Crystal & System & Functional & Remark & Result \\
\hline
wurtzite GaN with Er on 25% of the cation sites & stress-free, one quasi-random Ga36Er12N48 cell, lowest unconstrained path found for polarization reversal in 48 formula units & r²SCAN+rVV10 & not checked against measurements & ferroelectric switching barrier 95.8 meV per formula unit \\
β-Si3N4(0001) with 6.0 OH and 6.0 NH per nm² & recoil ejection of NH from the surface, kick along the outward normal to the group NH as a whole, which has 2 N-Si bonds to the surface and whose N lies 1.35 Å below the highest atom, 1.50 nm² cell at 0 K, one trajectory after a recoil of 11.47 eV & r²SCAN molecular dynamics & - & E_kin,⊥(NH) at t = 4.56 fs 9.52 eV; E_kin,⊥(NH) at t = 9.79 fs 6.35 eV; E_kin,⊥(NH) at t = 16.07 fs 3.98 eV; E_kin,⊥(NH) at t = 22.98 fs 2.55 eV; E_kin,⊥(NH) at t = 33.28 fs 1.61 eV; E_kin,⊥(NH) at t = 45.3 fs 1.09 eV \\
amorphous InGaZnO4 (cooled at 270 K/ps) & nearest metal to an H on metal at an O vacancy holding one H (charge +1) & LAK on r²SCAN geometries & such values missed their lab check; a learned potential made the glass; some sites include a lasting rearrangement of the glass & average absolute value of e²qQ/h (C_Q) for ⁶⁷Zn at 8 such sites occupied by zinc 15.9 MHz; min abs(C_Q) of ⁶⁷Zn over 8 sites where the atom is Zn 10.8 MHz; largest absolute ⁶⁷Zn NQCC (C_Q) of 8 sites with Zn in that position 25.7 MHz; 1σ width of the distribution of zinc-67 quadrupolar coupling (C_Q) magnitudes over 8 Zn sites 5.1 MHz; average absolute value of e²qQ/h (C_Q) for ⁷¹Ga at 14 such sites occupied by gallium 16.7 MHz; minimum absolute ⁷¹Ga quadrupolar coupling constant C_Q among 14 sites where that atom is Ga 4.7 MHz \\
pseudomorphic Re on Pd(110) & - & RPBE & the same calculation in r2SCAN+rVV10 missed its lab check on wetting; the program warned about an electronic state; the slab's magnetism may be an artefact & energy change per atom on transferring metal from its unstrained bulk to monolayer 1 (negative when it wets) 1.64 eV; ΔE per atom for adding monolayer 2 from unstrained bulk metal -0.32 eV; ΔE per atom for adding monolayer 3 from unstrained bulk metal -0.14 eV; change in surface energy on adding the first monolayer, relative to the bulk metal 2.35 J/m²; adsorption energy per atom of the first monolayer, free-atom reference (positive = exothermic) 5.40 eV; energy of the substrate-capped first monolayer relative to the uncapped overlayer, per film atom -1.06 eV \\
reaction SiFClBrI(g) + e⁻ → SiClBrI⁺(g) + F(g) + 2e⁻ & - & ωB97M-V//ωB97X-D3(BJ) & not checked against measurements & thermochemical onset at 0 K 13.88 eV \\
nitrogen incorporated in place of oxygen in an amorphous In-Ga-O network (In-to-Ga ratio of 1 to 1) & O site, d(O–Ga) = 1.89, 1.92, 2.20 Å and d(O–In) = 2.16 Å in the defect-free cell & DD-PBE0 & a learned potential made the glass; not checked against measurements, and a related check on crystals missed; a single hole may be bound too weakly; one site in one model; includes a lasting rearrangement of the glass & effective correlation energy U -0.31 eV \\
gaseous SF4⁺ & doublet, cation of: sulfur tetrafluoride & ωB97X-D3(BJ) & - & distance from the S centre to the nearest ligand F atom 1.497 angstrom; longest S–F distance from the central atom to a ligand 1.562 angstrom; smallest F–S–F valence angle 96 deg; ∠(F–S–F)_max 160 deg \\
gaseous NEtMe & name: ethylmethylaminyl radical & ωB97X-D3(BJ) & - & zero-point energy 2.901 eV \\
isolated GaN(0001) slab of 6 cation planes built from the P6_3mc wurtzite phase & 2×2 supercell, 3 Cl⁻ adsorbed on the positive surface and as many H⁺ on the negative surface per 35 Å² cell & PBEsol on r²SCAN+rVV10 geometries & not checked against measurements & surface energy (mean of both faces, relative to the crystal and free HCl at 0 K) -0.07 J/m²; excess energy over bulk wurtzite (space group P63mc) and isolated HCl at 0 K -11.9 meV per cation; reaction energy relative to the bare film per pair of charges added to the surfaces, with uptake of HCl (negative if favorable) -4.604 eV \\
gaseous BCl2(OEt) & name: dichloro(ethoxy)borane & binary-encounter-Bethe (BEB) theory on Hartree-Fock orbitals with an ωB97M-V threshold & not checked against measurements & electron-impact ionization rate constant (Maxwellian EEDF, Te = 2 eV) 1.4e-16 m³/s; electron-impact ionization rate constant (Maxwellian EEDF, Te = 3 eV) 1.6e-15 m³/s; electron-impact ionization rate constant (Maxwellian EEDF, Te = 5 eV) 1.4e-14 m³/s; electron-impact ionization rate constant (Maxwellian EEDF, Te = 10 eV) 8.3e-14 m³/s \\
gaseous ZrF3(NCMe) & name: (acetonitrile)trifluorozirconium & ωB97M-V//ωB97X-D3(BJ) & not checked against measurements & AEA with rearrangement upon electron attachment 2.53 eV \\
H-capped silicon (100)-(2×1) surface, one H on each atom of the dimers & reaction Si-H* + HfCp(OMe)3 → Si-OMe* + HfH(C5H5)(OMe)2 (HfCp(OMe)3 = (cyclopentadienyl)trimethoxohafnium), 1.18 nm² supercell, gas pressure 10 Pa & transition-state theory on ωB97M-V//r²SCAN+rVV10 & r2SCAN+rVV10 missed its lab check on sticking probabilities; the saddle covers only part of the step & Arrhenius activation energy for reaction from the adsorbed state (250 °C) 0.71 eV; log10 k_fwd (k_fwd in s⁻¹, adsorbed reactant) at 250 °C 4.5; log10 of the back-reaction rate constant in s⁻¹ at 250 °C 8.7; log10 of the reaction probability per impingement at T = 250 °C -9.4 \\
Si vacancy near the interface of pseudomorphic Si0.75Ge0.25 on Si(001) & 3.4 Å into the Si0.75Ge0.25 from interface 1, site bonded to 4 Si & TASK & one site in one model; a nearby site is lower; a lower state of another sort isn't counted; the same calculation in HSE06 missed its lab check & Hubbard U of the defect level, U_eff, with q = +1 as the middle charge state 0.03 eV; Hubbard U of the defect level, U_eff, with q = 0 as the middle charge state 0.85 eV; Hubbard U of the defect level, U_eff, with q = -1 as the middle charge state -0.61 eV \\
Hf0.5Zr0.5O2 (Pca2₁) doped with Ti at 6.25% of the cation sublattice & (001) film, -3% biaxial strain, Hf15Zr15Ti2O64 SQS cell, single domain, axis 1 = long axis, axis 3 ∥ P (fluorite reference) & LDA & not checked against measurements; functionals disagree widely & piezoelectric stress constant e33 -0.61 C/m² \\
ZrO2:Dy (Pca2₁, 6.25% cation-site substitution, 1.56% of O sites vacant for charge balance) & zero stress, one Zr30Dy2O63 SQS supercell, coherent switching, oxygen moving across the cation planes, Pbcm pathway & r²SCAN+rVV10 & - & mean anion shift relative to the cation sublattice 0.718 angstrom; Z* of an anion averaged over its travel -2.01 e \\
RuCp2 adsorbed on α-cristobalite SiO2(101) with 4.9 single silanols per nm² & coverage 0.61 per nm², intact & RPBE-D3//r²SCAN+rVV10 & the same calculation in r2SCAN+rVV10 missed its lab check & ΔE_ads (negative means binding) -0.73 eV \\